Calculated properties

Formula	Symmetry	Case	Method	Remark	Result
α-quartz SiO$_2$(0001), bare and closed by Si–O–Si bridges	-	one impact of a neutral 25 eV Ar atom, incident along the normal, on a line that passes 1.66 Å from O at the top and 1.59 Å from O 0.2 Å below the top, slab at 0 K	r2SCAN molecular dynamics	not checked against measurements; a longer run might end differently; one trajectory, not a mean	relaxed Ar depth below the highest host atom (negative above), for the Ar that stays 1.7 angstrom; distance from the Ar that stays to the nearest O atom (after relaxing) 2.63 Å; number of lost slab bonds between the atoms that remain, after relaxing 0.00
monoclinic HfO2	P21/c	In on Hf's site next to In on Hf's site, charge -1, spin 1/2, about C1 symmetry, nucleus: In with 7 O at 2.11 to 2.31 Å, part of the defect, 2.19 Å from the atom with the most spin, mean of 2 alike	DD-PBE0 on HSE06 geometries	this charge is never the stable one; the isotropic part lacks core polarization	indium-115 isotropic HFC constant -69.7 MHz; anisotropic ¹¹⁵In hyperfine interaction constant b (A∥ = a + 2b) -1.30 MHz